DFT results

an interstitial O2 molecule in amorphous In-Ga-Zn oxide (In:Ga:Zn = 1:1:2), charge 0, as a triplet O2 molecule, with O bonded to no metal, and O bonded to no metal / r²SCAN (remark: a learned potential made the glass) / oxygen–oxygen bond length: 1.207 Å / largest harmonic vibrational wavenumber with only the defect atoms free to move: 1576 cm⁻¹ / average net Bader charge on that O: -0.04 e